RhZr2Hf in Cmcm, #63 was studied in DFT-r2SCAN, where its mean Bader basin volume (Hf) equals 19.5 Å³, its mean Bader basin volume (Zr) equals 19.1 Å³ and its mean Bader basin volume (Rh) equals 24.6 Å³.

Within r2SCAN+rVV10, C11H17NO4 in Cc, #9 is found to have a mean Bader basin volume (C) of 8.0 Å³, a mean Bader basin volume (H) of 6.4 Å³, a mean Bader basin volume (O) of 16.8 Å³ and a mean Bader basin volume (N) of 15.3 Å³.

Within DFT-r2SCAN, GaTaTiN in P-6m2, #187 is found to have a mean Bader basin volume (Ti) of 9.7 Å³, a mean Bader basin volume (Ta) of 14.1 Å³, a mean Bader basin volume (Ga) of 18.8 Å³ and a mean Bader basin volume (N) of 10.5 Å³.

Cu3Sc2Y3 in Immm, #71 was studied in DFT-r2SCAN, where its mean Bader basin volume (Y) equals 17.8 Å³, its mean Bader basin volume (Sc) equals 17.7 Å³ and its mean Bader basin volume (Cu) equals 27.0 Å³.

In2ScTlCl6 in R-3, #148 was studied in r2SCAN+rVV10, where its mean Bader basin volume (Tl) equals 31.8 Å³, its mean Bader basin volume (Sc) equals 9.5 Å³, its mean Bader basin volume (In) equals 33.1 Å³ and its mean Bader basin volume (Cl) equals 30.6 Å³.

SnGaY2 in P21/m, #11 was studied in DFT-r2SCAN, where its mean Bader basin volume (Y) equals 18.2 Å³, its mean Bader basin volume (Ga) equals 30.1 Å³ and its mean Bader basin volume (Sn) equals 36.3 Å³.

Eu2AlTiO6 in P21/c was studied in DFT-r2SCAN, where its mean Bader basin volume (Eu) equals 15.2 Å³, its mean Bader basin volume (Al) equals 3.1 Å³, its mean Bader basin volume (Ti) equals 6.6 Å³ and its mean Bader basin volume (O) equals 11.8 Å³.

In2Mg2LaCa2 in R-3m, #166 was studied in DFT-r2SCAN, where its mean Bader basin volume (Ca) equals 18.8 Å³, its mean Bader basin volume (La) equals 27.9 Å³, its mean Bader basin volume (Mg) equals 12.4 Å³ and its mean Bader basin volume (In) equals 59.1 Å³.

Al2Zn2Pr in I4/mmm, #139 was studied in DFT-r2SCAN, where its mean Bader basin volume (Pr) equals 21.7 Å³, its mean Bader basin volume (Zn) equals 22.6 Å³ and its mean Bader basin volume (Al) equals 14.6 Å³.

Within r2SCAN+U, Mn2KO4 in P-1, #2 is found to have a mean Bader basin volume (K) of 18.6 Å³, a mean Bader basin volume (Mn) of 7.5 Å³ and a mean Bader basin volume (O) of 13.9 Å³.

Within DFT-r2SCAN, FeW3B4 in Pmm2, #25 is found to have a mean Bader basin volume (W) of 12.8 Å³, a mean Bader basin volume (Fe) of 9.3 Å³ and a mean Bader basin volume (B) of 7.9 Å³.

Within r2SCAN+rVV10, La6CP2Se3 in C2/m is found to have a mean Bader basin volume (La) of 22.6 Å³, a mean Bader basin volume (C) of 23.4 Å³, a mean Bader basin volume (P) of 31.4 Å³ and a mean Bader basin volume (Se) of 33.4 Å³.

Within DFT-r2SCAN, RaSiN2 in Cmce, #64 is found to have a mean Bader basin volume (Ra) of 26.9 Å³, a mean Bader basin volume (Si) of 3.3 Å³ and a mean Bader basin volume (N) of 17.2 Å³.

Within r2SCAN+U, YCrTeO6 in P-31c is found to have a mean Bader basin volume (Y) of 12.8 Å³, a mean Bader basin volume (Cr) of 7.7 Å³, a mean Bader basin volume (Te) of 8.4 Å³ and a mean Bader basin volume (O) of 13.6 Å³.

Within DFT-r2SCAN, Ba5Bi3O11 in Amm2 is found to have a mean Bader basin volume (Ba) of 25.6 Å³, a mean Bader basin volume (Bi) of 15.7 Å³ and a mean Bader basin volume (O) of 16.0 Å³.

Within r2SCAN+rVV10, BiAlBa2Sb in Pmmn, #59 is found to have a mean Bader basin volume (Ba) of 30.9 Å³, a mean Bader basin volume (Al) of 20.7 Å³, a mean Bader basin volume (Bi) of 51.0 Å³ and a mean Bader basin volume (Sb) of 56.1 Å³.

Within r2SCAN+rVV10, MgGeS3 in P21/c, #14 is found to have a mean Bader basin volume (Mg) of 6.4 Å³, a mean Bader basin volume (Ge) of 12.7 Å³ and a mean Bader basin volume (S) of 32.8 Å³.

CaTi2TeO8 in C2/m was studied in DFT-r2SCAN, where its mean Bader basin volume (Ca) equals 11.3 Å³, its mean Bader basin volume (Ti) equals 7.6 Å³, its mean Bader basin volume (Te) equals 8.3 Å³ and its mean Bader basin volume (O) equals 13.8 Å³.

PtCr2VN in P4/mmm, #123 was studied in DFT-r2SCAN, where its mean Bader basin volume (V) equals 9.2 Å³, its mean Bader basin volume (Cr) equals 9.7 Å³, its mean Bader basin volume (Pt) equals 22.7 Å³ and its mean Bader basin volume (N) equals 9.1 Å³.

Within DFT-r2SCAN, Sc2MgRh3 in P-3m1 is found to have a mean Bader basin volume (Sc) of 9.9 Å³, a mean Bader basin volume (Mg) of 5.3 Å³ and a mean Bader basin volume (Rh) of 23.4 Å³.

Within DFT-r2SCAN, Mg17Ga12 in I-43m is found to have a mean Bader basin volume (Mg) of 8.5 Å³ and a mean Bader basin volume (Ga) of 34.5 Å³.

Within DFT-r2SCAN, MoWV6 in Amm2, #38 is found to have a mean Bader basin volume (V) of 12.0 Å³, a mean Bader basin volume (W) of 20.8 Å³ and a mean Bader basin volume (Mo) of 18.8 Å³.

ZnAgSrBa in Amm2, #38 was studied in DFT-r2SCAN, where its mean Bader basin volume (Ba) equals 34.3 Å³, its mean Bader basin volume (Sr) equals 25.8 Å³, its mean Bader basin volume (Ag) equals 40.9 Å³ and its mean Bader basin volume (Zn) equals 35.4 Å³.

Al2TbSi2 in P-3m1, #164 was studied in DFT-r2SCAN, where its mean Bader basin volume (Tb) equals 17.9 Å³, its mean Bader basin volume (Al) equals 8.2 Å³ and its mean Bader basin volume (Si) equals 32.9 Å³.

BaFe2P4O14 in P-1, #2 was studied in r2SCAN+U, where its mean Bader basin volume (Ba) equals 25.3 Å³, its mean Bader basin volume (Fe) equals 7.4 Å³, its mean Bader basin volume (P) equals 2.8 Å³ and its mean Bader basin volume (O) equals 15.4 Å³.

KCaNpBr6 in P-31c was studied in r2SCAN+U, where its mean Bader basin volume (K) equals 23.4 Å³, its mean Bader basin volume (Ca) equals 13.8 Å³, its mean Bader basin volume (Np) equals 22.4 Å³ and its mean Bader basin volume (Br) equals 45.2 Å³.

Ni14MnAs in P4/mmm, #123 was studied in DFT-r2SCAN, where its mean Bader basin volume (Mn) equals 10.0 Å³, its mean Bader basin volume (Ni) equals 10.7 Å³ and its mean Bader basin volume (As) equals 13.9 Å³.

Within DFT-r2SCAN, Zn4AuAg in F-43m, #216 is found to have a mean Bader basin volume (Ag) of 17.3 Å³, a mean Bader basin volume (Au) of 21.3 Å³ and a mean Bader basin volume (Zn) of 12.7 Å³.

Y6AlSi2 in Immm was studied in DFT-r2SCAN, where its mean Bader basin volume (Y) equals 21.9 Å³, its mean Bader basin volume (Al) equals 42.9 Å³ and its mean Bader basin volume (Si) equals 30.2 Å³.

Within DFT-r2SCAN, Ga2AuPd in C2/m, #12 is found to have a mean Bader basin volume (Pd) of 18.8 Å³, a mean Bader basin volume (Au) of 22.5 Å³ and a mean Bader basin volume (Ga) of 14.4 Å³.

Within DFT-r2SCAN, La4PdCu3 in Pmm2 is found to have a mean Bader basin volume (La) of 25.8 Å³, a mean Bader basin volume (Pd) of 27.7 Å³ and a mean Bader basin volume (Cu) of 23.8 Å³.

CaFe2O4 in I41/amd was studied in r2SCAN+U, where its mean Bader basin volume (Ca) equals 13.0 Å³, its mean Bader basin volume (Fe) equals 8.0 Å³ and its mean Bader basin volume (O) equals 14.1 Å³.